{"compound": "clean ruthenium (0001) surface", "system": "bis(ethylcyclopentadienyl)ruthenium adsorbed on a full inhibitor layer of isopropanol (bound by iPrOH → C3H7O* + ½ H2; 3.8 per nm²), less one molecule per cell,, 1.57 nm² supercell", "method": "transition-state theory on optB88-vdW//r²SCAN+rVV10", "remark": "not checked against measurements; with estimated vibrations", "Arrhenius desorption activation energy of the intact molecule at 250 °C [eV]": 0.99, "150 °C rate constant for desorption as the intact molecule, as log10(k/s⁻¹)": 6.7, "250 °C rate constant for desorption as the intact molecule, as log10(k/s⁻¹)": 9.0, "350 °C rate constant for desorption as the intact molecule, as log10(k/s⁻¹)": 10.5}
{"compound": "clean molybdenum (110) surface", "system": "MoCl5 adsorbed on a full inhibitor layer of p-toluidine (bound by toluidine → C7H8N* + ½ H2; 2.0 per nm²), less one molecule per cell,, 1.54 nm² supercell", "method": "transition-state theory on optB88-vdW//r²SCAN+rVV10", "remark": "not checked against measurements; with estimated vibrations", "Arrhenius desorption activation energy of the intact molecule at 400 °C [eV]": 5.02, "250 °C rate constant for desorption as the intact molecule, as log10(k/s⁻¹)": -30.3, "400 °C rate constant for desorption as the intact molecule, as log10(k/s⁻¹)": -19.5, "550 °C rate constant for desorption as the intact molecule, as log10(k/s⁻¹)": -12.7}
{"compound": "clean Si(100)-p(2×2) with buckled dimers", "system": "methylsilane adsorbed, 1.18 nm² supercell", "method": "transition-state theory on optB88-vdW//r²SCAN+rVV10", "remark": "not checked against measurements", "Arrhenius desorption activation energy of the intact molecule at 250 °C [eV]": 0.52, "150 °C rate constant for desorption as the intact molecule, as log10(k/s⁻¹)": 9.4, "250 °C rate constant for desorption as the intact molecule, as log10(k/s⁻¹)": 10.6, "350 °C rate constant for desorption as the intact molecule, as log10(k/s⁻¹)": 11.4, "450 °C rate constant for desorption as the intact molecule, as log10(k/s⁻¹)": 12.0}
{"compound": "amorphous WO3 with 4.1 OH/nm² (model of the native oxide on W)", "system": "Hf(NO3)4 adsorbed, 1.46 nm² supercell", "method": "transition-state theory on HSE06-D3(BJ)//r²SCAN+rVV10", "remark": "not checked against measurements; one patch of a glass that a learned potential made", "Arrhenius desorption activation energy of the intact molecule at 250 °C [eV]": 1.34, "150 °C rate constant for desorption as the intact molecule, as log10(k/s⁻¹)": 3.7, "250 °C rate constant for desorption as the intact molecule, as log10(k/s⁻¹)": 6.7, "350 °C rate constant for desorption as the intact molecule, as log10(k/s⁻¹)": 8.8, "450 °C rate constant for desorption as the intact molecule, as log10(k/s⁻¹)": 10.3}
{"compound": "clean tungsten (110) surface", "system": "HfCl4 adsorbed on a full inhibitor layer of dichlorodimethylsilane (bound by SiMe2Cl2 → SiC2H6* + 2 Cl*; 2.0 per nm²), less one molecule per cell,, 1.48 nm² supercell", "method": "transition-state theory on rev-vdW-DF2//r²SCAN+rVV10", "remark": "not checked against measurements; the inhibitors move aside, over an unknown barrier; with estimated vibrations", "Arrhenius desorption activation energy of the intact molecule at 250 °C [eV]": 2.55, "150 °C rate constant for desorption as the intact molecule, as log10(k/s⁻¹)": -12.1, "250 °C rate constant for desorption as the intact molecule, as log10(k/s⁻¹)": -6.3, "350 °C rate constant for desorption as the intact molecule, as log10(k/s⁻¹)": -2.3}
{"compound": "AlN(0001) slab in which three of every four top aluminum atoms carry NH2 and the fourth carries NH3", "system": "bis(dimethylamino)dimethylsilane adsorbed, 1.00 nm² supercell", "method": "transition-state theory on ωB97M-V//r²SCAN+rVV10", "remark": "not checked against measurements; the polar slab has an unscreened field", "Arrhenius desorption activation energy of the intact molecule at 250 °C [eV]": 0.57, "150 °C rate constant for desorption as the intact molecule, as log10(k/s⁻¹)": 10.9, "250 °C rate constant for desorption as the intact molecule, as log10(k/s⁻¹)": 12.2, "350 °C rate constant for desorption as the intact molecule, as log10(k/s⁻¹)": 13.1}
{"compound": "noncrystalline SiO2 with a surface Si-CH3 concentration of 4.1 per nm²", "system": "tricarbonyl(trimethylenemethane)ruthenium adsorbed, 1.45 nm² supercell", "method": "transition-state theory on HSE06-D3(BJ)//r²SCAN+rVV10", "remark": "not checked against measurements; one patch of a glass that a learned potential made; the slab may have a lower form", "Arrhenius desorption activation energy of the intact molecule at 250 °C [eV]": 0.52, "150 °C rate constant for desorption as the intact molecule, as log10(k/s⁻¹)": 10.6, "250 °C rate constant for desorption as the intact molecule, as log10(k/s⁻¹)": 11.8, "350 °C rate constant for desorption as the intact molecule, as log10(k/s⁻¹)": 12.6, "450 °C rate constant for desorption as the intact molecule, as log10(k/s⁻¹)": 13.2}
{"compound": "clean cobalt (0001) surface", "system": "tetrakis(dimethylamido)hafnium adsorbed on a full inhibitor layer of 3-hexyne (bound by hexyne → C6H9* + ½ H2; 3.4 per nm²), 1.47 nm² supercell", "method": "transition-state theory on r²SCAN+rVV10", "remark": "not checked against measurements; with estimated vibrations", "Arrhenius desorption activation energy of the intact molecule at 250 °C [eV]": 0.64, "log10(A_des / s⁻¹) for molecular desorption at 250 °C": 19.1, "150 °C rate constant for desorption as the intact molecule, as log10(k/s⁻¹)": 11.4, "250 °C rate constant for desorption as the intact molecule, as log10(k/s⁻¹)": 12.9}
{"compound": "wz-CoO(0001) with 5.7 bridging OH nm⁻², as a model of the native oxide on cobalt", "system": "bis(ethylcyclopentadienyl)ruthenium adsorbed on a full inhibitor layer of aniline (bound by aniline + OH* → C6H6N* + H2O; 3.6 per nm²), less one molecule per cell,, 1.40 nm² supercell", "method": "transition-state theory on rev-vdW-DF2//r²SCAN+rVV10", "remark": "not checked against measurements; the reference layer relaxed to a lower form; this method nearly closes the oxide's gap; with estimated vibrations", "Arrhenius desorption activation energy of the intact molecule at 250 °C [eV]": 0.89, "150 °C rate constant for desorption as the intact molecule, as log10(k/s⁻¹)": 7.6, "250 °C rate constant for desorption as the intact molecule, as log10(k/s⁻¹)": 9.7, "350 °C rate constant for desorption as the intact molecule, as log10(k/s⁻¹)": 11.0}
{"compound": "amorphous HfO2 surface with an OH density of 6.7 nm⁻²", "system": "dichlorobis(cyclopentadienyl)hafnium adsorbed on a full inhibitor layer of aniline (bound by aniline + OH* → C6H6N* + H2O; 4.2 per nm²), less one molecule per cell,, 1.19 nm² supercell", "method": "transition-state theory on ωB97M-V//r²SCAN+rVV10", "remark": "not checked against measurements; one patch of a glass that a learned potential made; with estimated vibrations", "Arrhenius desorption activation energy of the intact molecule at 250 °C [eV]": 0.98, "150 °C rate constant for desorption as the intact molecule, as log10(k/s⁻¹)": 5.9, "250 °C rate constant for desorption as the intact molecule, as log10(k/s⁻¹)": 8.2, "350 °C rate constant for desorption as the intact molecule, as log10(k/s⁻¹)": 9.7}
{"compound": "amorphous TiO2 surface with an OH density of 4.1 nm⁻²", "system": "H2 adsorbed on a full inhibitor layer of ethanol (bound by EtOH + OH* → C2H5O* + H2O; 4.1 per nm²), 1.46 nm² supercell", "method": "transition-state theory on optB88-vdW//r²SCAN+rVV10", "remark": "r2SCAN+rVV10 missed its lab check on layers' densities and losses; one patch of a glass that a learned potential made", "Arrhenius desorption activation energy of the intact molecule at 250 °C [eV]": 0.01, "150 °C rate constant for desorption as the intact molecule, as log10(k/s⁻¹)": 12.5, "250 °C rate constant for desorption as the intact molecule, as log10(k/s⁻¹)": 12.5, "350 °C rate constant for desorption as the intact molecule, as log10(k/s⁻¹)": 12.6, "450 °C rate constant for desorption as the intact molecule, as log10(k/s⁻¹)": 12.5}
{"compound": "amorphous Si3N4 film surface with NH2 and NH site densities of 4.3 and 4.3 nm⁻², respectively", "system": "trichloro(cyclopentadienyl)hafnium adsorbed, 1.16 nm² supercell", "method": "transition-state theory on ωB97M-V//r²SCAN+rVV10", "remark": "not checked against measurements; one patch of a glass that a learned potential made; the slab has a lower form", "Arrhenius desorption activation energy of the intact molecule at 250 °C [eV]": 1.51, "150 °C rate constant for desorption as the intact molecule, as log10(k/s⁻¹)": 1.7, "250 °C rate constant for desorption as the intact molecule, as log10(k/s⁻¹)": 5.2, "350 °C rate constant for desorption as the intact molecule, as log10(k/s⁻¹)": 7.5, "450 °C rate constant for desorption as the intact molecule, as log10(k/s⁻¹)": 9.1}
{"compound": "clean copper (111) surface", "system": "trimethylaluminium adsorbed on a full inhibitor layer of acetic acid (bound by AcOH → C2H3O2* + ½ H2; 6.7 per nm²), less one molecule per cell,, 1.48 nm² supercell", "method": "transition-state theory on r²SCAN+rVV10", "remark": "not checked against measurements; the inhibitors move aside, over an unknown barrier; with estimated vibrations", "Arrhenius desorption activation energy of the intact molecule at 250 °C [eV]": 1.22, "log10(A_des / s⁻¹) for molecular desorption at 250 °C": 17.4, "150 °C rate constant for desorption as the intact molecule, as log10(k/s⁻¹)": 2.8, "250 °C rate constant for desorption as the intact molecule, as log10(k/s⁻¹)": 5.6, "350 °C rate constant for desorption as the intact molecule, as log10(k/s⁻¹)": 7.5}
{"compound": "amorphous Al2O3 surface with an OH density of 7.2 nm⁻²", "system": "hexafluoroacetylacetone (enol) adsorbed, 1.11 nm² supercell", "method": "transition-state theory on rev-vdW-DF2//r²SCAN+rVV10", "remark": "not checked against measurements; one patch of a glass that a learned potential made; the slab has a lower form", "Arrhenius desorption activation energy of the intact molecule at 250 °C [eV]": 1.11, "150 °C rate constant for desorption as the intact molecule, as log10(k/s⁻¹)": 5.7, "250 °C rate constant for desorption as the intact molecule, as log10(k/s⁻¹)": 8.3, "350 °C rate constant for desorption as the intact molecule, as log10(k/s⁻¹)": 10.0, "450 °C rate constant for desorption as the intact molecule, as log10(k/s⁻¹)": 11.2}
{"compound": "bare TiN(100) surface", "system": "(1-ethyl-1,4-cyclohexadiene)(ethylbenzene)ruthenium adsorbed on a full inhibitor layer of 3-hexyne (bound by hexyne → C6H9* + ½ H2; 2.8 per nm²), less one molecule per cell,, 1.78 nm² supercell", "method": "transition-state theory on optB88-vdW//r²SCAN+rVV10", "remark": "not checked against measurements; with estimated vibrations", "Arrhenius desorption activation energy of the intact molecule at 250 °C [eV]": 1.11, "150 °C rate constant for desorption as the intact molecule, as log10(k/s⁻¹)": 5.9, "250 °C rate constant for desorption as the intact molecule, as log10(k/s⁻¹)": 8.4, "350 °C rate constant for desorption as the intact molecule, as log10(k/s⁻¹)": 10.1}
{"compound": "amorphous MoO3 with an OH density of 4.1 nm⁻², as a model of native Mo oxide", "system": "bis(cyclopentadienyl)dimethylhafnium adsorbed, 1.46 nm² supercell", "method": "transition-state theory on r²SCAN+rVV10", "remark": "not checked against measurements; one patch of a glass that a learned potential made", "Arrhenius desorption activation energy of the intact molecule at 250 °C [eV]": 0.79, "log10(A_des / s⁻¹) for molecular desorption at 250 °C": 18.1, "150 °C rate constant for desorption as the intact molecule, as log10(k/s⁻¹)": 8.7, "250 °C rate constant for desorption as the intact molecule, as log10(k/s⁻¹)": 10.5, "350 °C rate constant for desorption as the intact molecule, as log10(k/s⁻¹)": 11.7, "450 °C rate constant for desorption as the intact molecule, as log10(k/s⁻¹)": 12.6}